First-principles data

compound, system, method, remark, result
α-cristobalite SiO2(101) slab with a surface concentration of 4.9 F atoms per nm², "ligand transfer F* + BF2Cl → Cl* + BF3, which hands Cl to a top Si atom (originally bonded to 3 O and 1 F), 1.63 nm² cell", ωB97M-V//r²SCAN+rVV10 with a CCSD(T) cluster correction, not checked against measurements, "adsorption energy before reaction (negative if bound) -0.30 eV; energy change of reaction, separated reactants to products after desorption -0.11 eV; reaction energy with products still adsorbed, relative to the separated reactants -0.37 eV; ΔE_des of the gaseous product 0.25 eV"
Si(100)-2×1 with each dimer capped by one NH2 and one H and all NH2 aligned along one side of the row, "etch step (*Si)2(*SiH)Si(NH2) + HF(g) → (*Si)(*SiH)SiF(NH2) + *SiH (HF breaking the Si-Si back bond), 1.18 nm² cell", r²SCAN+rVV10, not checked against measurements, reactant adsorption energy (negative if bound) -0.80 eV; ΔE (separated reactants → product) -0.77 eV; E(product) − E(separated reactants) at the best site found -0.95 eV
"Ge(111) with a full layer of H, one on each top Ge atom", "etch step Br2(g) → Br (on a further Ge and a further Ge) + Br (on a further H), with the surface's Ge-Ge and Ge-H parted, which frees HBr (the first reaction of Br2 near the Ge-Ge back bond of (*Ge)GeBr3; once the site has reacted with 2 HBr), 1.25 nm² cell", rev-vdW-DF2//r²SCAN+rVV10, not checked against measurements, adsorption energy before reaction (negative if bound) -0.48 eV; ΔE_rxn (separated reactants → product) 0.00 eV
"NH2/NH-terminated β-Si3N4(0001) (6.0 NH2/nm², 6.0 NH/nm²)", "etch step (*N)2(*NH)Si(OCH3) + HCl(g) → (*N)2(*NH)SiCl + CH3OH(g) (HCl replacing OCH3), 1.50 nm² cell", rev-vdW-DF2//r²SCAN+rVV10, not checked against measurements; a proton is already shared or passed in the adsorbed state, reactant adsorption energy (negative if bound) -1.01 eV
bare AlN(10-10) facet, "reaction WF6 → WF5* + F* (dissociative adsorption), 0.93 nm² cell", rev-vdW-DF2//r²SCAN+rVV10, not checked against measurements, adsorption energy before reaction (negative if bound) -3.51 eV